Simulation summary

Calculations on YScSn₂ [Amm2, no. 38] with SevenNet-0 (machine-learned potential) yield a GH of 15.81 GPa, a VRH-averaged elastic modulus E of 43.84 GPa, an isotropic Poisson ratio (VRH) of 0.386, a polycrystalline longitudinal elastic wave velocity vl of 3.798 km s⁻¹, a transverse sound velocity vt of the polycrystalline aggregate of 1.636 km s⁻¹ and a Debye characteristic temperature from elastic data of 185.5 K. With r2SCAN, we obtain for Cr2NiPt5 [I4/mmm] an average volume per atom of 14 A^3/atom. Calculations on Hg₃BiClI₂ [Pm, no. 6] with r²SCAN+D4+SOC yield a ΔEf of -0.4 eV per atom. Calculations on CdIn₄P₄Se [R3m, no. 160] (+3.6% shear, axes [11̄00] and [112̄0]) with SevenNet-0 (machine-learned potential) (remark: without LO-TO splitting) yield a maximum zone-center phonon frequency (no LO-TO splitting) of 317 cm-1. Calculations on Ba₂ScO₃F [P4/nmm, no. 129] (uniaxially strained by -2.4% along [001]) with SG4 yield an E_strained − E_unstrained of 3.414 meV per atom and a stress along the uniaxial loading direction (positive for tension) of -2.691 GPa. Calculations on Al2In2PAsSb2 [Cm] (-1% uniaxial strain along [100]) with HSE06 yield a calculated lowest direct bandgap of 0.445 eV, an E_strained − E_unstrained of 0.882 meV per atom and a stress along the uniaxial loading direction (positive for tension) of -1.008 GPa. With HSE06, we obtain for AgCuIn₂Se₃S [P1, no. 1] a me* of 0.10 m_0. Calculations on CN2OS2 [P212121] with HSE06+D3(BJ) yield a wavenumber of the lowest-lying optical phonon at the Brillouin zone centre (negative if imaginary) of 42.15 cm-1.